Computed values

When HfTa2Mn9 [R-3m] is calculated with DFT (r2SCAN), the bare plasma frequency ω<sub>pl</sub> is 1.14 eV, the √⟨v_F²⟩ is 1.05 ×10⁵ m/s, the product of resistivity and mean free path is 43.1 ×10⁻¹⁶ Ω m², the smallest intraband plasma frequency is 1.08 eV, the Drude plasma energy (maximum over directions) is 1.17 eV and the ρ × λ (best axis) is 41.3 ×10⁻¹⁶ Ω m².